Simulation summary

α-cristobalite SiO2(101) with 4.9 NH2 per nm², etch step (*O)2SiF2 + HF(g) + NH3(g) → (*O)SiF3 + *OH + NH3(g) (HF breaking the Si-O back bond, with NH3 as the proton's relay; once the site has reacted with 1 HF), simulation box with 1.63 nm² in-plane area by HSE06-D3(BJ)//r²SCAN+rVV10 (remark: the surface is metastable, as it has a lower form) => calculated E_gap (thin slab, incl. surface states, before reaction) 6.05 eV, highest occupied level of the slab relative to the vacuum level before reaction -6.88 eV, lowest unoccupied level of the slab relative to the vacuum level before reaction -0.83 eV
Si0.5Ge0.5(100) p(2×2), clean, with buckled (asymmetric) dimers, etch step ClF3(g) → ClF (near the surface, with no covalent bond to it) + F (on 1 Ge) + F (on 1 Si) (ClF3 breaking its Cl-F bond), simulation box with 1.22 nm² in-plane area by HSE06-D3(BJ)//r²SCAN+rVV10 (remark: its k-points omit Γ, so the gap may be too wide; one random arrangement of the alloy) => calculated E_gap (thin slab, incl. surface states, before reaction) 0.92 eV, highest occupied level of the slab relative to the vacuum level before reaction -5.43 eV, lowest unoccupied level of the slab relative to the vacuum level before reaction -4.51 eV
Ge(110) surface with each topmost Ge atom bonded to one H atom, etch step (*Ge)(*GeH)2GeCl + HCl(g) → (*GeH)2GeCl2 + *GeH (HCl breaking the Ge-Ge back bond), simulation box with 1.36 nm² in-plane area by HSE06-D3(BJ)//r²SCAN+rVV10 (remark: its k-points omit Γ, so the gap may be too wide) => calculated E_gap (thin slab, incl. surface states, before reaction) 2.47 eV, highest occupied level of the slab relative to the vacuum level before reaction -5.38 eV, lowest unoccupied level of the slab relative to the vacuum level before reaction -2.90 eV, calculated Eg of the thin slab at the TS, surface states included 1.56 eV, calculated post-reaction thin-slab bandgap (products adsorbed, surface states included) 2.43 eV
(2×1) Si(100) with one chlorine atom chemisorbed on each atom of the surface dimers, etch step (*Si)2(*SiCl)SiCl → the surface without it + SiCl2(g) (SiCl2 leaving, with its neighbour's Cl; doped with P; P in place of a subsurface Si, two bonds from the site), simulation box with 1.18 nm² in-plane area by HSE06-D3(BJ)//r²SCAN+rVV10 (remark: a state is metallic, and so sensitive to the k-mesh; its electronic state is in doubt; its k-points omit Γ, so the gap may be too wide) => calculated E_gap (thin slab, incl. surface states, before reaction) 0.00 eV
amorphous InGaZnO4 with 6.9 × 10¹⁴ OH groups/cm², reaction OH* + H2S → SH* + H2O (surface group's replacement), simulation box cross-sectional area: 1.16 nm2 by HSE06-D3(BJ)//r²SCAN+rVV10 (remark: one patch of a glass that a learned potential made; other bonds change too) => calculated final-state band gap Eg of the thin slab (with surface states, without any gas-phase product) 3.31 eV, top of the slab's occupied states referenced to vacuum after the step once any gaseous product has left -7.16 eV, slab LUMO energy relative to vacuum after the reaction step (any gaseous product removed) -3.85 eV
otherwise clean AlN(11-20), reaction NH3(g) + Cl* → NH2* + HCl(g) (exchange with a surface group; the molecule's H atom bonds to the surface group's Cl atom, and the rest of the molecule stays on the surface) at a surface Al atom, H on an adjacent N atom, 1.07 nm² surface cell by HSE06-D3(BJ)//r²SCAN+rVV10 (remark: its k-points omit Γ, so the gap may be too wide) => calculated energy gap of the unreacted thin slab including surface states 4.35 eV, highest occupied level of the slab relative to the vacuum level before the reaction -6.75 eV, slab LUMO energy relative to vacuum before the reaction step -2.40 eV, calculated final-state band gap Eg of the thin slab (with surface states, without any gas-phase product) 4.21 eV, top of the slab's occupied states referenced to vacuum after the step once any gaseous product has left -6.02 eV, slab LUMO energy relative to vacuum after the reaction step (any gaseous product removed) -1.81 eV
hydroxylated α-Al2O3(0001), with 15.3 bridging OH per nm², reaction O-H* + (O)2Si(OEt)2* → (O)3Si(OEt)* + EtOH (later ligand exchange; following O-H* + Si(OEt)4 → O-Si(OEt)3* + EtOH and then O-H* + O-Si(OEt)3* → (O)2Si(OEt)2* + EtOH; the grafted Si is bonded to two O of the surface), simulation box cross-sectional area: 1.37 nm2 by HSE06-D3(BJ)//r²SCAN+rVV10 => calculated energy gap of the unreacted thin slab including surface states 5.78 eV, highest occupied level of the slab relative to the vacuum level before the reaction -6.39 eV, slab LUMO energy relative to vacuum before the reaction step -0.61 eV, calculated final-state band gap Eg of the thin slab (with surface states, without any gas-phase product) 5.98 eV, top of the slab's occupied states referenced to vacuum after the step once any gaseous product has left -6.70 eV, slab LUMO energy relative to vacuum after the reaction step (any gaseous product removed) -0.72 eV